According to DFT (r2SCAN), oxygen vacancy in amorphous indium–gallium oxide (In:Ga atomic ratio 2:1) (realization no. 7 of the 180-atom cell, electron chemical potential at the CBM, atomic reference ½O<sub>2</sub>) (remark: a learned potential made the glass; not checked against measurements; corrected for the glass's own relaxation) has an E<sub>f</sub> + E<sub>m</sub> (lowest formation energy, long-range migration barrier), q = +2 of 2.61 eV.
At the r2SCAN+rVV10 level, a surface O atom (bonded to H and Si, and to Hf of the adsorbate; level with the adsorbate-free surface's top heavy atom) beside reacted Hf(OEt)4 (turned into C8H21HfO4 (with H from the slab, on O)) on α-cristobalite SiO<sub>2</sub>(101) slab with single (Q3) silanols at a coverage of 4.9 nm⁻² (surface coverage 0.61 nm⁻²) (remark: other products may be lower) shows a bond length d(O-H) of 0.97 Å, a bond length d(O-Si) of 1.65 Å and a length of the O-Hf bond to the adsorbed species of 2.47 Å.
At the hybrid DFT (HSE06) level, Cu on Zr's site in monoclinic ZrO2 (P21/c) (in its lowest form at each charge) (remark: the spin is unsure; not checked against measurements) shows a ΔE^f (q = -1, E<sub>F</sub> = E<sub>v</sub>, hydrostatic, ΔV/V<sub>0</sub> = -1.5%) of -23 meV, a ΔE^f (q = -1, E<sub>F</sub> = E<sub>v</sub>, hydrostatic, ΔV/V<sub>0</sub> = +1.5%) of 5 meV, a ΔE<sub>form</sub> (-2% biaxial strain, (001) plane, q = -1, E<sub>F</sub> at VBM) of 118 meV, a ΔE<sub>form</sub> (+2% biaxial strain, (001) plane, q = -1, E<sub>F</sub> at VBM) of -54 meV, a formation energy change ΔE<sub>form</sub> at the VBM for defect charge -1 (uniaxial stress ∥ [100], -1% strain) of -4 meV and a formation energy change ΔE<sub>form</sub> at the VBM for defect charge -1 (uniaxial stress ∥ [100], +1% strain) of -8 meV.
At the DFT (r2SCAN) level, an O atom (bonded to 3 In; to 3 In and 1 Ga without the defect; 2.98 Å from the defect) at an O vacancy holding two H (charge +2; as one H on metal and a hydroxyl; the missing O was bonded to 1 In and 2 Ga; nearest metals Ga at 1.8 Å, In at 2.1 Å, Ga at 2.2 Å, In at 3.3 Å and Ga at 3.6 Å) in amorphous ternary oxide containing indium and gallium in a mole ratio of 1 to 2 (remark: not checked against measurements; a learned potential made the glass; the structure isn't a minimum in HSE06; without the cell's charged background, about 0.2 eV higher per unit of positive charge; with the core hole its sign may differ) shows an initial-state ΔBE(O 1s) vs. the O mean in the defect-free film of -0.14 eV and an O 1s binding energy shift without final-state effects, relative to the same atom in the absence of the defect of -0.32 eV.
At the DFT (r2SCAN) level, Mn at the coincidence-lattice interface between Cu(111) and Si-terminated 3C-SiC(111) (A = 0.72 nm² per solute, coincidence lattice of 13:9 surface meshes, azimuthal rotation 13.9°, SiC strained by -1.4% and -1.4%) (remark: not checked against measurements; an idealized interface, with no sites tried inside the SiC; may not be fully relaxed; the conductor would break within itself first) shows a free-surface segregation energy of a solute from a substitutional site in bulk Cu to the Cu fracture surface (negative if bound) of -0.12 eV.
According to DFT-PBEsol, the band of the Ge-H stretch of GeH bonded to three Si (one mode per cell) at the reacting site after the step AsH3(g) → AsH2* + H* (at neighbouring atoms of two dimers in one row (bare Ge and bare Ge)) on clean Si(001)-2×1 (2.4 nm² cell) (remark: the product may have lower forms) has a wave number (harmonic) of 2027 cm^-1.
At the rev-vdW-DF2 level, cyclo[C(CH3)CH2CH2CHCH] adsorbed on Sc/Si-terminated ScSi(010) (axes c < a < b) (remark: the program warned about an electronic state) shows a net Bader charge of the adsorbate of -0.71 e, an adsorption-induced work function change at a coverage of one adsorbate per 1.16 nm² of -0.06 eV and a maximum harmonic vibrational wavenumber of the adsorbate of 3018 cm^-1.
At the r2SCAN+rVV10 with PBEsol's Born charges and ε∞ level, Ruddlesden–Popper Sr<sub>3</sub>Ti<sub>2</sub>O<sub>7</sub> (remark: this method missed its lab check) shows a static dielectric constant (at 0 K) of 101.0.
According to ωB97M-V/C-PCM//B3LYP-D4, the aqueous cleavage of the Sn-O bond of Sn(CH3)(OH)2-OSn(OH)2CH3 (a cluster model of a tin-oxo resist) by HO2⁻ (keeping its O-O bond) (3 further explicit waters, etchant at 1 mol/L, a path on which the metal first binds the new group) (remark: this method missed its lab check; includes the metal's uptake of water; the metal may hold too few waters; forms with a further bridge, which can be much lower, were left out) has a free energy of the pre-reaction complex with respect to the isolated reactants at 25 °C of -53.5 kJ mol⁻¹, a Gibbs free energy of the first transition state (Sn-O bond formation) relative to the separated reactants at 25 °C of -38.9 kJ mol⁻¹, a ΔG(INT1) at 25 °C relative to separated reactants (scissile bond intact, incoming non-water ligand coordinated to the metal) of -53.3 kJ mol⁻¹, a relative Gibbs energy of TS2 (2 H transfers, 25 °C, separated reactants = 0) of -35.1 kJ mol⁻¹, a Gibbs free energy of the second intermediate (bond intact, new non-water ligand on the metal) relative to the separated reactants at 25 °C of -67.8 kJ mol⁻¹ and a ΔG<sub>PC</sub> relative to isolated reactants (T = 25 °C) of -42.4 kJ mol⁻¹.
At the TASK level, interstitial H near the a-HfO<sub>2</sub>/a-Al<sub>2</sub>O<sub>3</sub> interface (distance to interface 2 = 2.3 Å, in a-HfO<sub>2</sub>, CN(O) = 1 at q = +1, CN(Hf) = 2 at q = -1) (remark: one site in one model; a metastable level in HSE06; the H stays a proton, with its electrons on the stack's own atoms; its depth differs with its charge; the same calculation in HSE06 missed its lab check) shows a thermodynamic transition level ε(0/-1) relative to the valence band maximum of amorphous HfO<sub>2</sub> of 1.77 eV.
According to DFT (r2SCAN), an In atom (bonded to 6 O; 2.80 Å from the defect) at interstitial H (charge +1; as a hydroxyl; nearest metals In at 2.5 Å, In at 2.7 Å, In at 2.8 Å, In at 2.8 Å and In at 2.9 Å) in amorphous ternary oxide containing indium and zinc in a mole ratio of 5 to 1 (remark: such values missed their lab check, which had only other elements; a learned potential made the glass) has a QCC C_Q for In-115 of 197 MHz and a quadrupolar asymmetry parameter η<sub>Q</sub> of 0.64.
At the harmonic transition-state theory on optB88-vdW//rev-vdW-DF2 level, the reaction Al(N(CH3)2)I* → AlI* + N(CH3)2* on Al-terminated γ-TiAl(110) (remark: the same calculation in rev-vdW-DF2 missed its lab check on barriers) shows a log₁₀ of the forward rate constant k<sub>f</sub> (s⁻¹) at 200 °C of 3.7, a log₁₀ of the forward rate constant k<sub>f</sub> (s⁻¹) at 300 °C of 5.4, a log₁₀ of the forward rate constant k<sub>f</sub> (s⁻¹) at 400 °C of 6.6 and a log10(k<sub>rev</sub>/s⁻¹) at 300 °C, per site at unit coverages of 9.0.